Calculated properties

compound	case	functional	remark	result
oxalic acid cleavage of the In-O bond in In(OH)2(H2O)-OIn(OH)2(H2O), a cluster model of In2O3, in aqueous solution	3 additional explicit waters, etchant concentration 1 mol/L, via initial coordination of the entering group to the metal	PBE0-D3(BJ)/SMD//B3LYP-D4	this method missed its lab check; includes the metal's uptake of water; the metal may hold too few waters; forms with a further bridge, which can be much lower, were left out	ΔG of the product complex vs. separated reactants (25 °C) -106.2 kJ/mol
amorphous multicomponent oxide with In, Ga and Zn cations in a mole ratio of 3:2:1	Ga atom (bonded to 4 O; 3.71 Å from the defect) at interstitial H (charge +1; as a hydroxyl; nearest metals Zn at 2.4 Å, In at 2.6 Å, Zn at 2.8 Å, Ga at 3.2 Å and Ga at 3.4 Å)	HSE06 on r²SCAN geometries	such values missed their lab check; a learned potential made the glass	C_Q (e²qQ/h) of ⁷¹Ga 24.1 MHz
gas-phase dissociation Te(tBu)Cl → Te(tBu) + Cl	-	r²SCAN-D4//ωB97X-D3(BJ)	not checked against measurements	bond strength (BDE, 0 K) 2.74 eV
saddle point for the gas-phase SiH(CH3)2(NH2) + NH3 → SiH(CH3)(NH2)2 + CH4 protonolysis reaction	singlet PES	ωB97X-D3(BJ)	-	imaginary-mode wavenumber (magnitude) 1199 cm⁻¹; Si–H distance for the extra bond between the two reactants 1.96 angstrom; Si-H Mayer bond order (extra bond between the reactants) 0.12; sum of Hirshfeld charges on the atoms of the first reactant -0.20 e